Simulation summary

HoRh2Sn (I4/mmm, tetragonal) was studied in r2SCAN, where its energy of formation equals -0.9 eV/atom. Within r2SCAN+rVV10, Ni3In2Se2 (R-3m, rhombohedral) is found to have a volume of 17 Å³/atom. Within r2SCAN, interstitial sodium (Na_i) in inverse spinel magnesium gallate (Imma, orthorhombic) is found to have a volume that one added Na atom takes up of 20.5 Å³ and a change of the cell's net moment with one Na atom added of 0.00 μB. The (210) surface of orthorhombic MgSiN2 (Pna21) was studied in r2SCAN+rVV10 (remark: may be polar), where its surface energy equals 2.5 J/m2. Within r2SCAN, AgHg2GaS4 (I-42m, tetragonal) is found to have a density of 6.19 g/cm³, an energy above competing phases of 18 meV/atom and a cohesive energy of 2.73 eV/atom. Within r2SCAN+rVV10, a NiAs-type aluminum arsenide(10-10) slab (P6_3/mmc, hexagonal) is found to have a work function of 5.5 eV. A neutral copper monovacancy (V_Cu) in CuHg2InSe4 (I-42m, tetragonal) was studied in r2SCAN, where its change of the net moment by a vacancy equals 0.00 μB. InGaO2 (Ima2) was studied in r2SCAN, where its bulk modulus equals 65 GPa. Within r2SCAN, interstitial hydrogen (H_i) in Sc3MnC3 (Cmcm, orthorhombic) is found to have a change of the cell's net moment with one H atom added of 1.42 μB. BaSn3O4 (P21/c) was studied in r2SCAN+rVV10, where its energy of formation equals -1.8 eV/atom. Within r2SCAN+rVV10, ordered Mg0.5Cd0.5Te0.5Se0.5 (R3m, rhombohedral) is found to have a net moment of 0.0 μB/atom. Within r2SCAN, Cd2Sn2As3N (C2, monoclinic) is found to have a flatness of the equilibrium shape of 1.023 and an elongation of the equilibrium shape of 1.07.